Calculated properties

formula	symmetry	case	method	remark	substitution energy [eV]
LaMg4Si3	P4/mmm	point defect Ge(Si) (8-fold site), site fraction 1/12	DFT (PBEsol)	-	-0.39
Si3GeC4	P-43m	In substituting for Ge, 1 in 4	PET-OMat-S+D3(BJ) (machine-learned potential)	-	2.75
MgCuO2	P21/m	Ag substituting for Cu (site 2 of 2), 1 in 8	MS2	doubtful: it includes the strain energy of another functional's geometry	0.93
H2CdO2	P-3m1	Al substituting for Cd, under +1% of biaxial strain in the (0001) plane (on the ordered crystal's own axes), 1 in 6	rev-vdW-DF2	-	-3.07
K2MnV2O7	P-421m	Zr substituting for V, 1 in 4	DFT (PBEsol)	-	-0.66
hafnium germanate	Cmmm	point defect In(Ge), site fraction 1/4	DFT (r2SCAN)	doubtful: it includes the strain energy of another functional's geometry	1.61
Mg6CdZnO8	P4/mmm	point defect As(O) (next to 6 Mg), site fraction 1/16	DFT (PBEsol)	-	7.84
CeOs4P12	Im-3	point defect As(P), site fraction 1/24	MACE-MPA-0 (machine-learned potential)	-	0.54
CsCl-type cesium bromide	-	point defect Te(Br), site fraction 1/16	MACE-MPA-0 (machine-learned potential)	-	2.82
BaCu2PAs	I4mm	point defect Sb(As), site fraction 1/5	SevenNet-l3i5 (machine-learned potential)	-	0.25
willemite-II Si3N4	I-43d	O substituting for N, 1 in 16	SevenNet-l3i5 (machine-learned potential)	-	-0.60
Cu2AlGaSe4	I-4	point defect Te(Se), site fraction 1/16	PET-OMat-S (machine-learned potential)	-	0.62
Y2Sc3N5	C2/m	point defect Zr(Sc) (site 1 of 2), site fraction 1/9	PET-MAD-S 1.6 (machine-learned potential)	-	-0.19
cobalt triphosphide skutterudite	-	point defect Ir(Co), site fraction 1/8	DFT (PBE)	-	-0.31
InGaAl2N4	P-42m	point defect Pb(Ga), site fraction 1/4	DFT (PBEsol)	-	3.70
NbWS4	P-6m2	Fe substituting for Nb, 1 in 4	PBE+D3(BJ)	doubtful	1.46